Calculated properties

At the transition-state theory on HSE06-D3(BJ)//r2SCAN+rVV10 level, the reaction O-H* + Hf(NO3)4 → O-Hf(NO3)3* + HNO3 at a full inhibitor layer of acetylacetone (enol) (bound by Hacac + OH* → C5H7O2* + H2O; 3.3 per nm²) on a-HfO2 (6.7 OH/nm²) (1.19 nm² cell, gas at 10 Pa) (remark: not checked against measurements; one patch of a glass that a learned potential made; the inhibitors move aside, over an unknown barrier; with estimated vibrations) shows a Arrhenius activation energy of desorption of the gaseous product (250 °C) of 0.59 eV and a log10 of the rate constant of desorption of the gaseous product in s⁻¹ (250 °C) of 11.8.
At the transition-state theory on HSE06-D3(BJ)//r2SCAN+rVV10 level, the reaction N-H* + Hf(MeCp)2Me(OMe) → N-Hf(MeCp)2Me* + MeOH (Hf(MeCp)2Me(OMe) = methoxo(methyl)bis(methylcyclopentadienyl)hafnium) on amorphous Si3N4 slab terminated by F (4.3 per nm²) and NH (4.3 per nm²) (1.16 nm² cell, gas at 10 Pa) (remark: not checked against measurements; its edge-sharing tetrahedra may be unusually reactive; one patch of a glass that a learned potential made; the slab has a lower form; with estimated vibrations) shows a Arrhenius activation energy of desorption of the gaseous product (250 °C) of 0.48 eV and a log10 of the rate constant of desorption of the gaseous product in s⁻¹ (250 °C) of 11.6.